First-principles data

ωB97M-V//r²SCAN+rVV10 gives the ligand transfer F* + AlCl(CH3)2 → CH3* + AlFCl(CH3), which hands CH3 to a top Hf atom (originally bonded to 6 F; already with 2 CH3 in place of as many F) on HfF4(100) (1.52 nm² cell) (remark: not checked against measurements; other bonds change too; the product has a lower form) a reaction energy (from the separated reactants to the separated products) of 1.67 eV and a desorption energy of the gaseous product of 2.37 eV. HSE06-D3(BJ)//r²SCAN+rVV10 predicts that the etch step (*Ge)GeF3 + F(g) → *Ge• + GeF4(g) (F• breaking the last Ge-Ge back bond; once the site has reacted with 2 HF) on Ge(100)-(2×1) slab fully H-capped at the dimers, one H per dimer atom (surface area of 1.28 nm² per cell) (remark: not checked against measurements) has a reaction energy (from the separated reactants to the separated products) of -2.41 eV. r²SCAN+rVV10//rev-vdW-DF2 predicts that the ligand detachment step from IrO(hfac)* to IrO* + hfac* at the Ir(100) surface (hfac: hexafluoroacetylacetonate) (remark: this method puts whole depositions too far uphill) has a reaction energy (each species adsorbed separately) of -1.10 eV. optB88-vdW//rev-vdW-DF2 gives loss of H from SiH4* giving SiH3* + H* on Si-terminated MnP-type RhSi(011), axes b < a < c, pre-dosed with 15.2 Si per nm² (in-plane cell area 1.58 nm²) (remark: not checked against measurements) a reaction energy (each species adsorbed separately) of -0.84 eV. rev-vdW-DF2 gives the elementary step CH2CHCCH* + * → CHCHCCH* + H* on NiAl(100) with Al termination (remark: not checked against measurements) a reaction energy (each species adsorbed separately) of 0.05 eV. r²SCAN+rVV10//rev-vdW-DF2 predicts that the reaction SiH3CH3* → SiH2CH3* + H* on Co/Si-terminated CoSi(100) precovered with 1.9 (EtCp) per nm² (in-plane cell area 1.56 nm²) (remark: not checked against measurements; it may split as it lands; the slab's lower magnetic state isn't used) has a reaction energy (each species adsorbed separately) of -0.38 eV. r²SCAN+rVV10//rev-vdW-DF2 gives bond scission in Ta(CH3OH)(CH3O)2(NH2)* to give Ta(CH3O)2(NH2)* and CH3OH* on the N-terminated ε-TaN(10-11) slab (remark: this method puts whole depositions too far uphill) a reaction energy (each species adsorbed separately) of -0.65 eV. rev-vdW-DF2//r²SCAN+rVV10 gives the etch step (*N)2(*NH)SiF + HCl(g) → (*N)(*NH)SiClF + *NH (HCl breaking the Si-N back bond (to *N)) on β-Si3N4(0001) with 6.0 NH2 and 6.0 NH per nm² (1.50 nm² cell) (remark: not checked against measurements) a reaction energy (from the separated reactants to the product) of 1.25 eV and a reaction energy (from the separated reactants to the product, at the best site found) of 0.56 eV.